Calculated properties

Q: What does rVV10 give for HfVPt₂Se₈ (P2/m) (non-spin-polarized)?
A: The volume is 23.0 Å³ per atom.

Task: estimate the PBEsol result for Ti₂V₃Mo (R3̄m) (remark: without LO-TO splitting).
Answer: highest zone-center phonon frequency 378 cm⁻¹

Q: What does r²SCAN give for CuCd₂GaS₄ (I4̄2m) (ε_[001] = -1.5%, uniaxial)?
A: The hole mass (harmonic mean over directions) is 0.710 m_e, the energy relative to the unstrained cell is 0.674 meV/atom and the uniaxial stress, positive in tension is -0.644 GPa.

Q: What does r²SCAN give for NaBaLaBr₆ (P3) (remark: doubtful)?
A: The hole mass (harmonic mean over directions) is 0.913 m_e.